Crystal  Functional  Remark  Adsorption energy referenced to the isolated gas-phase atom (negative if bound) [eV]
adsorbed Co monomer on compressively strained Cu(100) (1.5%, biaxial)  RPBE  the same calculation in r2SCAN+rVV10 missed its lab check on metal adatoms  -2.598